{"formula": "Ru(0001) with a terrace Br density of 4.0 per nm²", "case": "etch step *RuBr + *Br → RuBr2(g) (the Ru is an adatom, and takes Br from the terrace), 1.01 nm² cell", "xc": "RPBE//r2SCAN+rVV10", "remark": "not checked against measurements", "ΔEr for forming the adsorbed products, before they desorb [eV]": 0.34, "ΔE_reaction (product adsorbed, most stable form found) [eV]": 0.17}